Simulation summary

An In atom (bonded to 6 O at 2.06 to 2.41 Å) (the higher in coupling of 2 such) in amorphous oxide with a metal composition of In:Ga:Zn = 3:2:1 (defect-free, quenched sample 4) was studied in r2SCAN with semicore states (remark: such values missed their lab check, which had only other elements; a learned potential made the glass), where its indium-115 quadrupolar coupling C_Q equals 250 MHz.
Within r2SCAN, an In atom (bonded to 6 O; 3.07 Å from the defect) at interstitial H (charge +1; as a hydroxyl; nearest metals In at 2.5 Å, In at 2.7 Å, In at 2.9 Å, In at 3.0 Å and In at 3.1 Å) in amorphous InGaO_x (In/Ga = 3/1) (remark: such values missed their lab check, which had only other elements; a learned potential made the glass) is found to have an indium-115 quadrupolar coupling C_Q of 135 MHz and an EFG asymmetry parameter η of 0.56.
Within LAK on r2SCAN geometries, an In atom (bonded to 6 O; 2.94 Å from the defect) at an O vacancy (charge 0; the missing O was bonded to 2 In and 1 Ga; nearest metals In at 1.4 Å, Ga at 1.8 Å, In at 2.9 Å, In at 3.3 Å and Zn at 3.5 Å) in amorphous oxide with a metal composition of In:Ga:Zn = 3:1:1 (remark: such values missed their lab check, which had only other elements; a learned potential made the glass; includes a lasting rearrangement of the glass) is found to have an indium-115 quadrupolar coupling C_Q of 185 MHz.
An In atom (bonded to 6 O at 2.08 to 2.38 Å) in amorphous InGaO_x (In/Ga = 2/1) (defect-free, quenched sample 7) was studied in LAK on r2SCAN geometries (remark: such values missed their lab check, which had only other elements; a learned potential made the glass), where its indium-115 quadrupolar coupling C_Q equals 266 MHz.
Within r2SCAN, an In atom (bonded to 6 O and 1 H; to 6 O without the defect; 2.28 Å from the defect) at an O vacancy holding two H (charge 0; as two H on metals; the missing O was bonded to 2 In and 1 Zn; nearest metals Zn at 1.9 Å, In at 2.2 Å, In at 2.4 Å, Zn at 3.2 Å and In at 3.4 Å) in amorphous InZnO_x (In/Zn = 5/1) (remark: such values missed their lab check, which had only other elements; a learned potential made the glass; the structure isn't a minimum in HSE06) is found to have an indium-115 quadrupolar coupling C_Q of -286 MHz and an EFG asymmetry parameter η of 0.87.
Within r2SCAN with semicore states, an In atom (bonded to 5 O at 2.02 to 2.22 Å) in amorphous InZnO_x (In/Zn = 2/1) (defect-free, quenched sample 4) (remark: such values missed their lab check, which had only other elements; a learned potential made the glass) is found to have an indium-115 quadrupolar coupling C_Q of -226 MHz.
An In atom (bonded to 5 O; 2.97 Å from the defect) at interstitial H (charge -1; as a hydroxyl; nearest metals In at 2.7 Å, In at 2.8 Å, In at 2.8 Å, In at 3.0 Å and In at 3.0 Å) in amorphous oxide with a metal composition of In:Ga:Zn = 10:1:1 was studied in LAK on r2SCAN geometries (remark: such values missed their lab check, which had only other elements; a learned potential made the glass; metals trap two of the electrons, and in HSE06 such forms are almost never as stable as charge +1; includes a lasting rearrangement of the glass), where its indium-115 quadrupolar coupling C_Q equals 195 MHz.
An In atom (bonded to 5 O; 3.23 Å from the defect) at interstitial H (charge +1; as a hydroxyl; nearest metals Zn at 2.3 Å, In at 2.7 Å, Zn at 2.8 Å, In at 2.9 Å and Zn at 3.0 Å) in amorphous In-Zn oxide (In:Zn = 1:2) was studied in HSE06 on r2SCAN geometries (remark: such values missed their lab check, which had only other elements; a learned potential made the glass; includes a lasting rearrangement of the glass), where its indium-115 quadrupolar coupling C_Q equals 239 MHz.
Within HSE06 on r2SCAN geometries, an In atom (bonded to 5 O; 3.07 Å from the defect) at an O vacancy with one H 2.8 Å away (charge -1; as H on metal; the missing O was bonded to 3 In; the metals nearest to the vacant site are In at 1.9 Å, In at 2.0 Å, In at 2.5 Å, In at 3.1 Å and In at 3.2 Å) in amorphous oxide with a metal composition of In:Ga:Zn = 4:2:3 (remark: such values missed their lab check, which had only other elements; a learned potential made the glass; metals trap two of the electrons, and in HSE06 such forms are almost never as stable as charge +1) is found to have an indium-115 quadrupolar coupling C_Q of -236 MHz.
An In atom (bonded to 5 O; 3.77 Å from the defect) at interstitial H (charge +1; as a hydroxyl; nearest metals Zn at 2.4 Å, Zn at 2.4 Å, In at 2.5 Å, In at 2.6 Å and In at 2.7 Å) in amorphous oxide with a metal composition of In:Ga:Zn = 2:1:3 was studied in HSE06 on r2SCAN geometries (remark: such values missed their lab check, which had only other elements; a learned potential made the glass; the sign means little, as η is near 1), where its indium-115 quadrupolar coupling C_Q equals -230 MHz.
Within HSE06 on r2SCAN geometries, an In atom (bonded to 6 O; 2.93 Å from the defect) at interstitial H (charge +1; as a hydroxyl; nearest metals In at 2.6 Å, In at 2.7 Å, In at 2.7 Å, In at 2.9 Å and In at 2.9 Å) in amorphous In2O3 (remark: such values missed their lab check, which had only other elements; a learned potential made the glass) is found to have an indium-115 quadrupolar coupling C_Q of -97 MHz.
An In atom (bonded to 6 O; to 5 O without the defect; 3.18 Å from the defect) at interstitial H (charge -1; as a hydroxyl; nearest metals In at 2.6 Å, In at 2.7 Å, In at 3.2 Å, In at 3.2 Å and In at 3.4 Å) in amorphous InZnO_x (In/Zn = 1/1) was studied in r2SCAN (remark: such values missed their lab check, which had only other elements; a learned potential made the glass; it may ionize in a larger cell; metals trap two of the electrons, and in HSE06 such forms are almost never as stable as charge +1; the sign means little, as η is near 1), where its indium-115 quadrupolar coupling C_Q equals -299 MHz and its EFG asymmetry parameter η equals 0.92.